First-principles data

| crystal | symmetry | case | functional | remark | result |
|---|---|---|---|---|---|
| D0c Pt3Al | - | W replacing Pt (W(Pt)) (site 1 of 2), sublattice concentration 1/24 | rMS-RPBEl | doubtful | density of states N(E) averaged over approximately EF ± 0.4 eV 0.520 states/eV per atom |
| cubic V3W5 | Im-3m, no. 229 | Nb replacing vanadium (Nb(V)), sublattice concentration 1/12 | HSE | - | density of states N(E) averaged over approximately EF ± 0.4 eV 0.502 states/eV per atom |
| rhombohedral Ca2Pd3Zn | R-3m, no. 166 | neutral Zn-site vacancy (V(Zn)), 24-atom supercell | HSE | - | density of states N(E) averaged over approximately EF ± 0.4 eV 0.286 states/eV per atom |
| orthorhombic SnS | Amm2, no. 38 | Al replacing Sn (Al(Sn)) (4-fold site), 8.33% Al doping | HSE | - | density of states N(E) averaged over approximately EF ± 0.4 eV 0.152 states/eV per atom |
| orthorhombic HfRhZn2 | Cmm2, no. 35 | - | DFT-LDA | - | density of states N(E) averaged over approximately EF ± 0.4 eV 0.593 states/eV per atom |
| rhombohedral Ba2Au3 | R-3m, no. 166 | - | HSE | - | density of states N(E) averaged over approximately EF ± 0.4 eV 0.437 states/eV per atom |
| hexagonal Ti5P3 | P63/mcm, no. 193 | neutral Ti-site vacancy (V(Ti)) (8-fold site), 32-atom supercell | r2SCAN+D3(BJ)-ATM | - | density of states N(E) averaged over approximately EF ± 0.4 eV 0.789 states/eV per atom |
| alpha-FeSi2 | - | Bi replacing Si (Bi(Si)), sublattice concentration 1/16 | r2SCAN+rVV10 | - | density of states N(E) averaged over approximately EF ± 0.4 eV 0.270 states/eV per atom; spin polarisation near the Fermi level 24.72 %; net μ_spin per cell 3.11 Bohr magnetons; maximum spin magnetic moment on a single atom 1.028 Bohr magnetons |